Simulation summary

Within LDA + Landauer transport, Co at the Σ9 (111)/(-1-15)[1-10] asymmetric tilt grain boundary in fcc Cu (substitutional at Cu site, 1.0 solute atoms/nm²) (remark: the same calculation in r2SCAN missed its lab check on pure metals' clean boundaries; a lower structure may exist; the solute hardly binds there; the solute's site lies off the boundary plane; what a magnetic solute adds depends strongly on the functional; may not be converged) is found to have a Δγ_GB (specific resistance change from the clean GB) of 0.091 fΩ m², an areal resistance of 0.231 fΩ m², a ⟨R⟩ for electrons impinging from the (111) grain of 20.1 %, a ⟨R⟩ for electrons impinging from the (-1-15) grain of 21.2 % and a ballistic Landauer conductance per unit area of 0.8926 ×10¹⁵ S/m². Within r²SCAN + Landauer transport, W-for-Ru substitution at the Σ7 [-111] (321) symmetrical tilt GB of RuAl (CsCl prototype) (solute coverage 3.0 atoms/nm²) (remark: this method missed its lab check on pure metals' clean boundaries; the solute changed the boundary's structure; may not be converged) is found to have a Δγ_GB (specific resistance change from the clean GB) of 0.48 fΩ m², an areal resistance of 1.60 fΩ m², an average reflection probability R of 68.6 % and a ballistic Landauer conductance per unit area of 0.4296 ×10¹⁵ S/m². Within LAK + Landauer transport, substitutional Ti on the Si sublattice at the Σ3 (112)[1-10] symmetric tilt boundary in fluorite CoSi2 (solute coverage 0.96 atoms/nm²) (remark: the same calculation in r2SCAN missed its lab check on pure metals' clean boundaries; may not be converged) is found to have a Δγ_GB (specific resistance change from the clean GB) of 0.18 fΩ m², an areal resistance of 1.98 fΩ m², an average reflection probability R of 61.5 % and a ballistic Landauer conductance per unit area of 0.3105 ×10¹⁵ S/m². Within LAK + Landauer transport, Cl at the Σ3 (111)[1-10] symmetric tilt grain boundary in bcc W (solute in interstitial positions, 2.87 per nm² of boundary area) (remark: the same calculation in r2SCAN missed its lab check on pure metals' clean boundaries; the solute changed the boundary's structure; the functionals differ widely on the added resistance; may not be converged; the boundary changed form in its last relaxation) is found to have a Δγ_GB (specific resistance change from the clean GB) of -0.33 fΩ m², an areal resistance of 1.35 fΩ m², an average reflection probability R of 49.8 % and a ballistic Landauer conductance per unit area of 0.3697 ×10¹⁵ S/m². Ni at the symmetric Σ9 (221)[1-10] tilt GB in Rh (fcc) (substitutional at Rh site, 1.15 solute atoms/nm²) was studied in LDA + Landauer transport (remark: the same calculation in r2SCAN missed its lab check on pure metals' clean boundaries; what a magnetic solute adds depends strongly on the functional; the functionals differ on the solute's moment; may not be converged; its magnetic state is unsure), where its Δγ_GB (specific resistance change from the clean GB) equals 0.020 fΩ m², its areal resistance equals 0.427 fΩ m², its average reflection probability R equals 49.0 % and its ballistic Landauer conductance per unit area equals 1.147 ×10¹⁵ S/m². Zn at the coherent twin boundary of a Σ3 (111)[1-10] symmetric tilt bicrystal of fcc Ir (substitutional at Ir site, 3.12 solute atoms/nm²) was studied in r²SCAN + Landauer transport (remark: this method missed its lab check on pure metals' clean boundaries; may not be converged), where its Δγ_GB (specific resistance change from the clean GB) equals 0.257 fΩ m², its areal resistance equals 0.354 fΩ m², its average reflection probability R equals 40.1 % and its ballistic Landauer conductance per unit area equals 1.131 ×10¹⁵ S/m². Mn at the (20-21)[1-210] symmetric tilt grain boundary in hcp Ru (substitutional at Ru site, 1.39 solute atoms/nm²) was studied in r²SCAN + Landauer transport (remark: this method missed its lab check on pure metals' clean boundaries; what a magnetic solute adds depends strongly on the functional; may not be converged), where its Δγ_GB (specific resistance change from the clean GB) equals 0.077 fΩ m², its areal resistance equals 0.544 fΩ m², its average reflection probability R equals 45.0 % and its ballistic Landauer conductance per unit area equals 0.8267 ×10¹⁵ S/m². Within r²SCAN + Landauer transport, the MnP-type NiSi (101) twin boundary with Cu in place of Si (solute coverage 0.99 atoms/nm²) (remark: this method missed its lab check on pure metals' clean boundaries; a lower structure may exist; may not be converged) is found to have a Δγ_GB (specific resistance change from the clean GB) of 0.37 fΩ m², an areal resistance of 2.04 fΩ m², an average reflection probability R of 56.0 % and a ballistic Landauer conductance per unit area of 0.2742 ×10¹⁵ S/m². Ni at the Σ7(321)[-111] symmetric tilt GB in bcc Mo (substitutional at Mo site, 2.69 solute atoms/nm²) was studied in PBEsol + Landauer transport (remark: the same calculation in r2SCAN missed its lab check on pure metals' clean boundaries; may not be converged), where its Δγ_GB (specific resistance change from the clean GB) equals 0.166 fΩ m², its areal resistance equals 0.904 fΩ m², its average reflection probability R equals 52.7 % and its ballistic Landauer conductance per unit area equals 0.5825 ×10¹⁵ S/m².